Calculated properties

r2SCAN meta-GGA run on orthorhombic Ag2GeO3 [Cmc2_1] finished: E_form = -0.97 eV/atom
HSE06 hybrid DFT run on monoclinic Be2Si2As3P [Pm] (remark: doubtful) finished: direction-averaged hole mass m_h (harmonic mean) = 0.423 mₑ